First-principles data

Sr4GaSi3 (Pmm2, #25); r2SCAN+rVV10; ωp (E ∥ b): 2.77 eV; plasma frequency for light polarized along c: 0.37 eV; largest principal plasma frequency: 2.77 eV
Hf3WN6 (Cmc2_1, #36); an optimally tuned hybrid (PBE-based); tuned short-range exact-exchange admixture: 16.0 %; second central moment of the Wannier function used in the tuning procedure: 2.07 Å²
Zn2Sc2O5 (R3m, #160); HSE06 hybrid DFT; calculated band-gap energy: 4.26 eV
dinickel germanide (P6_3/mmc, #194); r2SCAN meta-GGA; bulk elastic modulus: 198 GPa
SrZn2Sb2 (P-3m1), gap: HSE06; r2SCAN, with independent particles; thickness needed to block 193 nm light to OD 3: 54 nm; refractive index n of the film at 193 nm: 0.79; film extinction coefficient at 193 nm: 2.12
magnesium orthotitanate (C2/m, #12), (100) facet; r2SCAN meta-GGA; surface energy γ: 0.87 J/m2
rock-salt calcium oxide (Fm-3m, #225); r2SCAN+rVV10; bulk elastic modulus: 120 GPa; vs experiment: bulk modulus = 114.7 GPa (cubic)
CBTSe (P3_121, #152); r2SCAN meta-GGA; G-modulus: 22 GPa; E-modulus: 58 GPa
SmPtGe (Pnma, #62), (201) facet; r2SCAN meta-GGA; E_vac − EF: 3.40 eV
Co8H (P-3m1); r2SCAN meta-GGA; cell volume per atom: 9.7 Å³/atom
NbMoTe4 (P-6m2); optB86b-vdW; ΔEf: -0.33 eV per atom
double perovskite strontium aluminum tantalate (Fm-3m, #225); r2SCAN0; calculated band-gap energy: 6.42 eV
Fe9Co7 (Pm-3m, #221); r2SCAN+DMFT at 600 K with a fixed double counting; DMFT luminous transmittance of a 10 nm thick metallic film: 19 %; paramagnetic gap from the DMFT optics calculation: 0.0 eV; ratio of DMFT to DFT optical spectral weight up to 0.5 eV: 55 %; absorption coefficient at a wavelength of 5000 nm from dynamical mean-field theory: 35.3 per μm; reflectance at a wavelength of 5000 nm from dynamical mean-field theory: 87 %; solar absorptance αs of a planar surface (DMFT): 28.3 %
Gd3SbO7 (Cmcm, #63), (011) facet; r2SCAN meta-GGA; ionization energy: 6.04 eV
Hf2TiO6 (Pbcn, #60); r2SCANh; static dielectric constant: 28.6
SnN2 (Pa-3, #205); r2SCAN meta-GGA; cell volume per atom: 11.0 Å³/atom